First-principles data

Q: What does HSE06 give for the (10-10) face of hexagonal Pt2 Te1 [No. 194] (13.5-Å-thick slab) (remark: doubtful: it includes the strain energy of another functional's geometry)?
A: The γ_surf is 1.35 J m-2.

Q: What does r2SCAN give for the (10-10) face of trigonal Au1 Cu3 Sn4 [No. 164] (10.8-Å-thick slab)?
A: The γ_surf is 0.80 J m-2.

Q: What does HSE06 give for the (11-20) face of rhombohedral Cu2 Mg1 Se2 [No. 166] (11.7-Å-thick slab)?
A: The γ_surf is 0.46 J m-2.

Q: What does HSE12s give for the (11-20) face of hexagonal O1 Sc3 [No. 182] (8.4-Å-thick slab) (remark: doubtful: it includes the strain energy of another functional's geometry)?
A: The γ_surf is 1.50 J m-2.

Task: estimate the r2SCAN result for the (100) surface of Co2AgCu [I4/mmm] (5.3 Å film).
Answer: γ_surf 1.59 J m-2

Task: estimate the HISS result for the (110) face of tetragonal Pt1 Rh4 Ti5 [No. 123] (8.2-Å-thick slab) (remark: doubtful: it includes the strain energy of another functional's geometry).
Answer: γ_surf 2.15 J m-2

Q: What does HISS give for the (001) face of monoclinic Cu2 Hf1 S1 Se2 [No. 12] (19.9-Å-thick slab) (remark: doubtful: it includes the strain energy of another functional's geometry)?
A: The γ_surf is 0.31 J m-2.

Q: What does r2SCAN give for the (100) surface of BeZnGe2As4 [I-4] (11.0 Å film)?
A: The γ_surf is 1.07 J m-2.

Task: estimate the HSE06 result for the (100) face of tetragonal Ag3 Ca1 In1 [No. 107] (8.2-Å-thick slab) (remark: doubtful: it includes the strain energy of another functional's geometry).
Answer: γ_surf 0.71 J m-2

Q: What does vdW-DF-C09 give for the (100) face of tetragonal Si2 Ta1 Zr2 [No. 127] (10.2-Å-thick slab) (remark: doubtful: it includes the strain energy of another functional's geometry)?
A: The γ_surf is 3.04 J m-2.

Task: estimate the PBEsol result for the (010) face of monoclinic Li1 Na1 Se2 Zn1 [No. 12] (4.0-Å-thick slab).
Answer: γ_surf 0.43 J m-2

Task: estimate the HSEsol result for the (110) face of orthorhombic Ga1 In1 S1 Se1 [No. 31] (11.8-Å-thick slab) (remark: doubtful: it includes the strain energy of another functional's geometry).
Answer: γ_surf 0.34 J m-2

Q: What does MACE-MPA-0 (machine-learned potential) give for the (101) face of tetragonal Ca2 Pd3 [No. 127] (10.7-Å-thick slab)?
A: The γ_surf is 0.79 J m-2.

Q: What does PET-OMAD-S (machine-learned potential) give for the (010) surface of Mg2CdS3 [Fdd2] (12.1 Å film)?
A: The γ_surf is 0.52 J m-2.

Q: What does HSE06 give for the (110) face of orthorhombic B2 Ti1 W1 [No. 38] (6.6-Å-thick slab) (remark: doubtful: it includes the strain energy of another functional's geometry)?
A: The γ_surf is 3.47 J m-2.

Task: estimate the PBEsol result for the (100) face of tetragonal Bi1 O8 V2 Y1 [No. 119] (10.8-Å-thick slab).
Answer: γ_surf 0.45 J m-2